Computed values

Compound	System	Method	Remark	⁷¹Ga quadrupole coupling constant (C_Q) [MHz]
am-InGaZnO4	Ga atom (bonded to 4 O; 3.79 Å from the defect) at an O vacancy (charge +2; the missing O was bonded to 1 In, 2 Ga and 1 Zn; nearest metals In at 2.3 Å, Zn at 2.3 Å, Ga at 2.4 Å, Ga at 2.7 Å and Ga at 2.9 Å)	HSE06 on r2SCAN geometries	such values missed their lab check; a learned potential made the glass; includes a lasting rearrangement of the glass	-19.6